First-principles data

According to r²SCAN, Zr2W [C2/m] (on the lattice of Ti2W) has a N(E) within ~0.2 eV of E$_F$ of 1.043 states/eV per atom.